Computed values

OH-terminated amorphous SiO$_2$ (4.1 OH nm⁻²), band of the Si-O stretch of OH bonded to Si (mixed with the bend of OH bonded to Si; motion of the slab's own bonds; the higher in wavenumber of 2 such; one mode per cell) at the reacting site before the step O-H* + Si(nPr)(OMe)3 → O-Si(OMe)3* + C3H8, 1.5 nm² cell by PBEsol (remark: not checked against measurements; one small patch, and a learned potential made the glass; rough, from few k-points) -> IR band intensity per simulation cell (sum over both field directions parallel to the surface) 41 km/mol